First-principles data

Calculations on C10H18N2O7 in Pc with r2SCAN+rVV10 yield a distance between the nearest hydrogen and oxygen atoms of 0.98 Å, a distance between the nearest hydrogen and nitrogen atoms of 1.04 Å, a distance between the nearest carbon and hydrogen atoms of 1.09 Å and a distance between the nearest carbon and oxygen atoms of 1.22 Å.
Calculations on HfPt6Cu5 intermetallic in Cmmm, No. 65 with r²SCAN yield a distance between the nearest platinum and copper atoms of 2.63 Å and a distance between the nearest hafnium and platinum atoms of 2.71 Å.
Calculations on CmO2 in Fm-3m, No. 225 with r²SCAN yield a shortest Cm–O bond length of 2.35 Å.
With r²SCAN, we obtain for Mg2ZrNi intermetallic in P4mm, No. 99 a distance between the nearest zirconium and nickel atoms of 2.68 Å, a distance between the nearest magnesium and nickel atoms of 2.72 Å and a shortest Mg–Mg bond length of 3.11 Å.
With r²SCAN, we obtain for BiPtTeO6 in P-31c, No. 163 a distance between the nearest tellurium and oxygen atoms of 2.01 Å, a distance between the nearest platinum and oxygen atoms of 2.05 Å and a distance between the nearest bismuth and oxygen atoms of 2.40 Å.
Calculations on the strontium indium oxide Sr3InO in Pm-3m, No. 221 with r2SCAN+rVV10 yield a distance between the nearest strontium and oxygen atoms of 2.59 Å and a distance between the nearest strontium and indium atoms of 3.66 Å.
With r²SCAN, we obtain for NbNiIn in I4mm a distance between the nearest niobium and nickel atoms of 2.63 Å and a distance between the nearest nickel and indium atoms of 2.72 Å.
With r²SCAN, we obtain for SrRh3Ga2 intermetallic in P6/mmm, No. 191 a distance between the nearest rhodium and gallium atoms of 2.50 Å and a distance between the nearest strontium and gallium atoms of 3.28 Å.